First-principles data

Compound & Symmetry & Case & Functional & Result \\
\hline
Hg2Ge2P3Sb & C2 & - & DFT (PBEsol) & ρ 6.556 g/cm3; ⟨dNN⟩ 2.426 Å; lattice parameter a 12.59 Å; b lattice parameter 5.824 Å; lattice parameter c 5.884 Å; β (conventional cell) 116.7 deg \\
NaLiSrSiO4 & I-4, No. 82 & -3% biaxial strain parallel to (001) & B1WC & theoretical band-gap energy 6.24 eV \\
NiCu3Ag2 & P-3m1, No. 164 & +1% [0001] uniaxial strain & DFT (PBEsol) & average DOS within approximately ±0.2 eV of the Fermi level 0.469 states/eV per atom; strain energy 0.861 meV/atom; σ (uniaxial, tension positive) 1.772 GPa \\
Mn5HgS2Te4 & P3m1 & on the lattice of Cd5HgS2Te4 & DFT (LDA) & magnetic moment per atom 2.06 μ_B/atom \\